DFT results

| Crystal | Space group | System | Functional | Remark | Result |
|---|---|---|---|---|---|
| HgMgTe$_2$ | P3m1, trigonal | - | DFT (PBEsol) | without LO-TO splitting | top optical phonon 243 cm⁻¹ |
| RuRhNiAg | Cmm2, orthorhombic | constrained to the RuRhNiCu lattice | DFT (PBEsol) | - | density of states within about 0.2 eV of the Fermi level 1.209 states/eV per atom; mean Fermi velocity 3.039 10⁵ m/s |
| Mg$_3$HgZn$_2$S$_6$ | P1, triclinic | Cm atomic arrangement with 40% mixed pairs | DFT (PBEsol) | - | volume 21.8 Å³ per atom |
| CuHg$_2$GaSe$_4$ | Cm, monoclinic | - | HSE06 hybrid DFT | - | calculated band gap 0.25 eV |
| SrPb2Te3 | P-3m1 | on the lattice of SrSn2Te3 | DFT (PBEsol) | - | hole mass (harmonic mean over directions) 0.199 m_e; shear modulus (Hill average) 25.56 GPa; Young's modulus (Hill average) 65.51 GPa; elastic constant C11 82.11 GPa; elastic constant C12 24.51 GPa |
| MgZn3O4 | Pmc21 | - | DFT-LDA | - | hole mass (harmonic mean over directions) 0.756 m_e |
| Al$_6$GaP$_4$As$_3$ | R3m, rhombohedral | +0.8% isotropic strain within the (0001) plane | SCAN+rVV10 | - | calculated smallest direct gap 1.894 eV |
| CrPtGa | P3m1 | - | HSE06 hybrid DFT | - | volume 15.2 Å³ per atom |